transition-state theory on r2SCAN+rVV10 gives the reaction HfCp(NMe2)3 → C11H22HfN3* + H* (by C-H scission; HfCp(NMe2)3 = (cyclopentadienyl)tris(dimethylamido)hafnium) at a full inhibitor layer of butanal (bound by butanal → C4H7O* + ½ H2; 4.0 per nm²) on bare (110) face of tungsten (10 Pa gas pressure, 1.48 nm² cell) (remark: not checked against measurements; a product has no bond to the surface, and might desorb; with estimated vibrations) a log10 of the backward rate constant (s⁻¹) at 250 °C of -0.5.